{"compound": "Janus SnSSe", "space_group": "P3m1", "system": "sheet, 2 layers", "method": "DFT (LDA)", "remark": "doubtful", "ionization energy [eV]": 6.8}
{"compound": "orthorhombic C1 Ge3 Si2(100) surface", "space_group": "Imm2", "system": "film 9.1 angstroms in thickness", "method": "PW91", "ionization energy [eV]": 4.7}
{"compound": "trigonal C1 Si3(11-20) surface", "space_group": "P3m1", "system": "film 8.4 angstroms in thickness", "method": "DFT-PBEsol", "ionization energy [eV]": 4.6}
{"compound": "trigonal Al1 B1 P2(11-20) surface", "space_group": "P3m1", "system": "film 13.9 angstroms in thickness", "method": "DFT-PBE", "ionization energy [eV]": 4.5}
{"compound": "orthorhombic Cd1 Sb1(010) surface", "space_group": "Pbca", "system": "film 4.1 angstroms in thickness", "method": "DFT (LDA)", "ionization energy [eV]": 4.6}
{"compound": "Ge(111) surface", "system": "H-terminated 9.9 Å slab", "method": "DFT-PBE", "ionization energy [eV]": 4.4}
{"compound": "trigonal ordered In0.5Ga0.5AlO3(10-10) surface", "space_group": "P-3m1", "system": "film 5.5 angstroms in thickness", "method": "DFT-PBE", "ionization energy [eV]": 6.3}
{"compound": "TiO2", "system": "(110) film, about 10 Å thick", "method": "DFT (r2SCAN)", "ionization energy [eV]": 7.8}
{"compound": "wurtzite GaAs(11-20) surface", "system": "film 6.0 angstroms in thickness", "method": "HSE06@PBE", "ionization energy [eV]": 5.7, "experiment": "GaAs (phase not stated): ionisation energy 5.47 eV (photothreshold)"}
{"compound": "HfSSe", "space_group": "P3m1", "system": "sheet, 4 layers", "method": "HSE06@PBE", "remark": "doubtful", "ionization energy [eV]": 6.2}
{"compound": "Mo1 S2 Se3 Te1 W2", "system": "free-standing 2D crystal", "method": "DFT-PBE", "remark": "doubtful", "ionization energy [eV]": 5.4}
{"compound": "CuPt-ordered Ga2PAs", "space_group": "R3m", "system": "(11-20) surface, 5.8 Å film", "method": "DFT (LDA)", "ionization energy [eV]": 5.3}
{"compound": "ε-InSe", "space_group": "P-6m2", "system": "sheet, 1 layer", "method": "HSE06@PBE", "ionization energy [eV]": 6.5}
{"compound": "As2S3", "system": "sheet", "method": "DFT (r2SCAN)", "ionization energy [eV]": 6.2}
{"compound": "rhombohedral S1 Sb2 Te2", "space_group": "R3m", "system": "free-standing 2D crystal, 2-layer", "method": "DFT (LDA)", "remark": "doubtful", "ionization energy [eV]": 4.5}
{"compound": "monoclinic Bi4 Sb2 Se3 Te6", "space_group": "Cm", "system": "free-standing 2D crystal, 1 layer thick", "method": "PBE+D3(BJ)", "remark": "doubtful", "ionization energy [eV]": 5.1}
{"compound": "BaCu2S2", "space_group": "I4/mmm", "system": "(100) surface, 5.8 Å film", "method": "rev-vdW-DF2", "ionization energy [eV]": 3.7}
{"compound": "rhombohedral In1 O3 Sc1(0001) surface", "space_group": "R-3", "system": "film 19.1 angstroms in thickness", "method": "HSEsol", "ionization energy [eV]": 7.2}
{"compound": "monoclinic O3 Pb1 Sn2", "space_group": "P21/m", "system": "free-standing 2D crystal, 2-layer", "method": "DFT (LDA)", "ionization energy [eV]": 4.7}
{"compound": "monoclinic Al2 Ga2 Ge1 O8(001) surface", "space_group": "C2/m", "system": "film 22.9 angstroms in thickness", "method": "DFT-PBEsol", "ionization energy [eV]": 6.8}
{"compound": "rhombohedral Sb2 Se2 Te1", "space_group": "R3m", "system": "free-standing 2D crystal, 3-layer", "method": "DFT (LDA)", "remark": "doubtful", "ionization energy [eV]": 5.8}
{"compound": "monoclinic Br2 Nb1 S1 Se1", "space_group": "C2/m", "system": "free-standing 2D crystal, 2-layer", "method": "revPBE", "ionization energy [eV]": 5.4}
{"compound": "low cristobalite (SiO2)", "system": "(001) slab, film 7.1 angstroms in thickness", "method": "SCAN", "ionization energy [eV]": 8.5, "experiment": "SiO2 (amorphous): ionisation energy 9.4 eV"}
{"compound": "2H-ZnS(10-10) surface", "system": "film 16.4 angstroms in thickness", "method": "HSE06@PBE", "ionization energy [eV]": 6.8, "experiment": "ZnS (phase not stated): ionisation energy 7.5 eV (photothreshold)"}